Simulation summary

| formula | space group | functional | result |
|---|---|---|---|
| LiAsCl6 | R-3 | DFT-LDA | depth of absorption at 30.4 nm by TDDFT 263.2 nm; depth of absorption at 58.4 nm by TDDFT 10.1 nm; reflectance at 30.4 nm by TDDFT 0.32 %; reflectance at 58.4 nm by TDDFT 11.9 %; depth of absorption at 30.4 nm over that at 58.4 nm 26.2 |
| BeMgCl₄ | P4̄2c, tetragonal | DFT-LDA | depth of absorption at 30.4 nm by TDDFT 371.6 nm; depth of absorption at 58.4 nm by TDDFT 12.5 nm; reflectance at 30.4 nm by TDDFT 0.25 %; reflectance at 58.4 nm by TDDFT 7.6 %; depth of absorption at 30.4 nm over that at 58.4 nm 29.7 |
| AlSiCN | R3m, rhombohedral | DFT-LDA | depth of absorption at 30.4 nm by TDDFT 43.1 nm; depth of absorption at 58.4 nm by TDDFT 12.4 nm; reflectance at 30.4 nm by TDDFT 0.71 %; reflectance at 58.4 nm by TDDFT 27.7 % |
| NiCN₂ (nickel cyanamide) | P6₃/mmc, hexagonal | DFT-LDA | depth of absorption at 30.4 nm by TDDFT 15.6 nm; depth of absorption at 58.4 nm by TDDFT 7.5 nm; reflectance at 30.4 nm by TDDFT 1.48 %; reflectance at 58.4 nm by TDDFT 13.1 % |
| SbCl₃ (butter of antimony) | P6₃/m, hexagonal | DFT-LDA | depth of absorption at 30.4 nm by TDDFT 163.7 nm; depth of absorption at 58.4 nm by TDDFT 15.5 nm; reflectance at 30.4 nm by TDDFT 0.18 %; reflectance at 58.4 nm by TDDFT 5.4 %; depth of absorption at 30.4 nm over that at 58.4 nm 10.5 |
| Tc4Rh3B4 | Fmmm | DFT-LDA | depth of absorption at 30.4 nm by TDDFT 12.5 nm; depth of absorption at 58.4 nm by TDDFT 5.0 nm; reflectance at 30.4 nm by TDDFT 1.24 %; reflectance at 58.4 nm by TDDFT 28.5 % |
| double perovskite cesium sodium iron chloride | Fm3̄m, cubic | DFT-LDA | depth of absorption at 30.4 nm by TDDFT 97.1 nm; depth of absorption at 58.4 nm by TDDFT 10.3 nm; reflectance at 30.4 nm by TDDFT 0.34 %; reflectance at 58.4 nm by TDDFT 12.2 %; depth of absorption at 30.4 nm over that at 58.4 nm 9.4 |
| Li₃PS₄ (lithium orthothiophosphate) | I4̄2m, tetragonal | DFT-LDA | depth of absorption at 30.4 nm by TDDFT 422.6 nm; depth of absorption at 58.4 nm by TDDFT 23.0 nm; reflectance at 30.4 nm by TDDFT 0.15 %; reflectance at 58.4 nm by TDDFT 7.1 %; depth of absorption at 30.4 nm over that at 58.4 nm 18.4 |
| MgBr₂ (magnesium dibromide) | Pnma, orthorhombic | DFT-LDA | depth of absorption at 30.4 nm by TDDFT 139.5 nm; depth of absorption at 58.4 nm by TDDFT 15.4 nm; reflectance at 30.4 nm by TDDFT 0.30 %; reflectance at 58.4 nm by TDDFT 6.8 %; depth of absorption at 30.4 nm over that at 58.4 nm 9.1 |
| Nb₂CP | P6₃/mmc, hexagonal | DFT-LDA | depth of absorption at 30.4 nm by TDDFT 8.2 nm; depth of absorption at 58.4 nm by TDDFT 10.0 nm; reflectance at 30.4 nm by TDDFT 3.01 %; reflectance at 58.4 nm by TDDFT 28.7 % |
| LiAlCl₄ (lithium aluminum chloride) | Pmn2₁, orthorhombic | DFT-LDA | depth of absorption at 30.4 nm by TDDFT 462.2 nm; depth of absorption at 58.4 nm by TDDFT 13.8 nm; reflectance at 30.4 nm by TDDFT 0.25 %; reflectance at 58.4 nm by TDDFT 7.2 %; depth of absorption at 30.4 nm over that at 58.4 nm 33.6 |
| AlCr₂VC₂ | P6₃/mmc, hexagonal | DFT-LDA | depth of absorption at 30.4 nm by TDDFT 28.2 nm; depth of absorption at 58.4 nm by TDDFT 8.5 nm; reflectance at 30.4 nm by TDDFT 0.33 %; reflectance at 58.4 nm by TDDFT 16.9 % |
| B20 RhSi | P213 | r2SCAN meta-GGA | depth of absorption at 30.4 nm by TDDFT 16.5 nm; depth of absorption at 58.4 nm by TDDFT 8.0 nm; reflectance at 30.4 nm by TDDFT 1.2 %; reflectance at 58.4 nm by TDDFT 26.1 % |
| FeLiP | P4/nmm, tetragonal | DFT-LDA | depth of absorption at 30.4 nm by TDDFT 54.0 nm; depth of absorption at 58.4 nm by TDDFT 17.3 nm; reflectance at 30.4 nm by TDDFT 0.21 %; reflectance at 58.4 nm by TDDFT 9.4 %; depth of absorption at 30.4 nm over that at 58.4 nm 3.1 |
| MgSeCl₆ | R3̄, rhombohedral | DFT-LDA | depth of absorption at 30.4 nm by TDDFT 297.7 nm; depth of absorption at 58.4 nm by TDDFT 10.3 nm; reflectance at 30.4 nm by TDDFT 0.37 %; reflectance at 58.4 nm by TDDFT 11.7 %; depth of absorption at 30.4 nm over that at 58.4 nm 29.0 |
| TcReB₄ | P6̄m2, hexagonal | DFT-LDA | depth of absorption at 30.4 nm by TDDFT 29.9 nm; depth of absorption at 58.4 nm by TDDFT 5.7 nm; reflectance at 30.4 nm by TDDFT 0.63 %; reflectance at 58.4 nm by TDDFT 41.9 % |
| CaF2-type uranium dinitride | - | DFT-LDA | depth of absorption at 30.4 nm by TDDFT 13.2 nm; depth of absorption at 58.4 nm by TDDFT 6.3 nm; reflectance at 30.4 nm by TDDFT 4.01 %; reflectance at 58.4 nm by TDDFT 14.3 % |
| MgHCl | Pnma, orthorhombic | DFT-LDA | depth of absorption at 30.4 nm by TDDFT 411.0 nm; depth of absorption at 58.4 nm by TDDFT 21.1 nm; reflectance at 30.4 nm by TDDFT 0.13 %; reflectance at 58.4 nm by TDDFT 4.3 %; depth of absorption at 30.4 nm over that at 58.4 nm 19.5 |
| RbAlW₂O₈ (rubidium aluminium tungstate) | P3̄m1, trigonal | r2SCAN meta-GGA | depth of absorption at 30.4 nm by TDDFT 26.4 nm; depth of absorption at 58.4 nm by TDDFT 8.6 nm; reflectance at 30.4 nm by TDDFT 0.47 %; reflectance at 58.4 nm by TDDFT 7.3 % |
| Be₃PtIr₃Tc | I4/mmm, tetragonal | r2SCAN meta-GGA | depth of absorption at 30.4 nm by TDDFT 16.5 nm; depth of absorption at 58.4 nm by TDDFT 4.9 nm; reflectance at 30.4 nm by TDDFT 1.33 %; reflectance at 58.4 nm by TDDFT 31.6 % |
| Li2NpS3 | Cmmm | DFT-LDA | depth of absorption at 30.4 nm by TDDFT 43.2 nm; depth of absorption at 58.4 nm by TDDFT 23.8 nm; reflectance at 30.4 nm by TDDFT 0.33 %; reflectance at 58.4 nm by TDDFT 3.2 %; depth of absorption at 30.4 nm over that at 58.4 nm 1.8 |
| TcW₄ | I4/m, tetragonal | DFT-LDA | depth of absorption at 30.4 nm by TDDFT 12.3 nm; depth of absorption at 58.4 nm by TDDFT 5.1 nm; reflectance at 30.4 nm by TDDFT 1.18 %; reflectance at 58.4 nm by TDDFT 45.3 % |
| LiAlSe₂ (lithium aluminum diselenide) | I4̄2d, tetragonal | r2SCAN meta-GGA | depth of absorption at 30.4 nm by TDDFT 354.6 nm; depth of absorption at 58.4 nm by TDDFT 32.4 nm; reflectance at 30.4 nm by TDDFT 0.13 %; reflectance at 58.4 nm by TDDFT 3.8 %; depth of absorption at 30.4 nm over that at 58.4 nm 10.9 |
| ReHfN | P4/nmm, tetragonal | DFT-LDA | depth of absorption at 30.4 nm by TDDFT 8.3 nm; depth of absorption at 58.4 nm by TDDFT 5.7 nm; reflectance at 30.4 nm by TDDFT 2.34 %; reflectance at 58.4 nm by TDDFT 25.3 % |
| AlW₂B₆ | R3̄m, rhombohedral | r2SCAN meta-GGA | depth of absorption at 30.4 nm by TDDFT 28.2 nm; depth of absorption at 58.4 nm by TDDFT 6.9 nm; reflectance at 30.4 nm by TDDFT 0.38 %; reflectance at 58.4 nm by TDDFT 44.1 % |
| AlKCs₂Br₆ | Fm3̄m, cubic | DFT-LDA | depth of absorption at 30.4 nm by TDDFT 82.9 nm; depth of absorption at 58.4 nm by TDDFT 15.2 nm; reflectance at 30.4 nm by TDDFT 0.44 %; reflectance at 58.4 nm by TDDFT 4.8 %; depth of absorption at 30.4 nm over that at 58.4 nm 5.5 |
| RaBeCl4 | I41/a | DFT-LDA | depth of absorption at 30.4 nm by TDDFT 176.2 nm; depth of absorption at 58.4 nm by TDDFT 9.3 nm; reflectance at 30.4 nm by TDDFT 0.34 %; reflectance at 58.4 nm by TDDFT 12.5 %; depth of absorption at 30.4 nm over that at 58.4 nm 18.9 |
| Zr₂LiS₄ | P2/m, monoclinic | DFT-LDA | depth of absorption at 30.4 nm by TDDFT 18.6 nm; depth of absorption at 58.4 nm by TDDFT 17.5 nm; reflectance at 30.4 nm by TDDFT 0.83 %; reflectance at 58.4 nm by TDDFT 10.8 %; depth of absorption at 30.4 nm over that at 58.4 nm 1.1 |